Calculated properties

Q: What does r²SCAN give for NaAlSiS4 (I-4)?
A: The theoretical band gap is 4.5 eV.

Task: estimate the RS-DDH result for Bi2O2S (Pnnm).
Answer: theoretical band gap 1.4 eV

Task: estimate the TPSS result for BaCa3O4 (No. 65) (P = 4.5 GPa).
Answer: theoretical band gap 2.8 eV

Task: estimate the HSE06 result for HgZnSe2 (No. 8) (Cm-type order, 54% pairs of dissimilar atoms).
Answer: theoretical band gap 0.9 eV

Task: estimate the HSE06 result for Mo2VReTe8 (No. 44) (biaxially strained by -2% in the (010) plane).
Answer: theoretical band gap 1.1 eV

Q: What does GW (G0W0 from r²SCAN) give for BeCu2GeS4 (No. 82) (-1.5% (001) biaxial strain, out-of-plane dimension fixed)?
A: The theoretical band gap is 2.2 eV.

Task: estimate the HISS result for AgGaS2 (No. 156) (uniaxial [11-20] strain of +3%, laterally clamped).
Answer: theoretical band gap 1.8 eV
Measurements on unstrained AgGaS2 (I-42d) find a band gap of 2.7 eV (300 K, thermal gap).

Q: What does MS-PBEl give for Sn5SiC4 (No. 160) (P = 2 GPa)?
A: The theoretical band gap is 0.0 eV.

Q: What does HSE06 give for IrTi7 (No. 225)?
A: The theoretical band gap is 0.0 eV.

Q: What does DD-RSH-CAM give for SrNiTeO6 (No. 149)?
A: The theoretical band gap is 4.4 eV.

Task: estimate the PBEsol result for Cs2H2SSe (No. 2) (P = 1.5 GPa).
Answer: theoretical band gap 2.6 eV

Q: What does r²SCAN give for K2Li2SrP2 (No. 166) (biaxially strained by -2% in the (0001) plane)?
A: The theoretical band gap is 0.0 eV.

Task: estimate the HSE06 result for CoZrO3 (No. 148).
Answer: theoretical band gap 4.1 eV

Q: What does HSE06 give for Ba2CuInO3S (No. 129) (under +4.5% shear between [110] and [001]) (remark: doubtful: the cells may differ in a second way, such as a distortion that only some of them made, so their differences needn't come from the stated change)?
A: The theoretical band gap is 1.7 eV.

Task: estimate the r²SCAN result for AsTaO4 (No. 36).
Answer: theoretical band gap 3.2 eV

Task: estimate the PBEsol result for Ir2AgCu3Al2 (No. 160) (biaxially strained by +1% in the (0001) plane).
Answer: theoretical band gap 0.0 eV

Q: What does HSE06 give for V2AgO6 (No. 2) (P = 4 GPa) (remark: doubtful: the run may have ended in a false, metastable or unconverged electronic or spin state)?
A: The theoretical band gap is 0.0 eV.

Q: What does HSE06 give for Hf2Sn2C3O (No. 166) (P = 15 GPa)?
A: The theoretical band gap is 0.0 eV.

Task: estimate the PBEsol result for CaYAg2Ga4 (Amm2) (-4.5% uniaxial strain along [100]).
Answer: theoretical band gap 0.0 eV

Q: What does r²SCAN+rVV10 give for C18H4F4N4S4 (No. 2) (P = 1.5 GPa)?
A: The theoretical band gap is 1.1 eV.

Q: What does r²SCAN50 give for TiPt2S2Se4 (Cm)?
A: The theoretical band gap is 3.0 eV.

Q: What does r²SCANh give for MoPt2Se5Te (No. 8)?
A: The theoretical band gap is 0.5 eV.

Task: estimate the DD-RSH-CAM result for C22H12Se4 (No. 2).
Answer: theoretical band gap 3.0 eV

Task: estimate the HSE06 result for MoPd4 (No. 139).
Answer: theoretical band gap 0.0 eV

Q: What does HSE06 give for HfSiC2 (No. 160) (+0.75% [0001] uniaxial strain)?
A: The theoretical band gap is 1.4 eV.

Task: estimate the LDA+SOC result for L10 PtFe (remark: not the ground state).
Answer: theoretical band gap 0.0 eV

Task: estimate the HSE06 result for Ba2Al2O5 (No. 123).
Answer: theoretical band gap 2.7 eV

Task: estimate the SCAN result for NaLaTi2O6 (P4/mmm) (on the lattice of NaLaSn2O6).
Answer: theoretical band gap 2.0 eV

Q: What does HISS give for Hf4CoNi3Si4 (Pmm2) (on the lattice of V4CoNi3Si4)?
A: The theoretical band gap is 0.0 eV.

Q: What does r²SCAN+D3(BJ) give for C4H4Cl2 (P-1) (at 3 GPa)?
A: The theoretical band gap is 2.3 eV.

Task: estimate the vdW-DF-C09 result for Al2InGaSe2S2 (No. 1).
Answer: theoretical band gap 1.6 eV

Q: What does B1WC give for TiSn3S7Se (No. 160) (+2% [0001] uniaxial strain) (remark: doubtful: the k-points may have missed a band edge, or a crossing of bands)?
A: The theoretical band gap is 1.3 eV.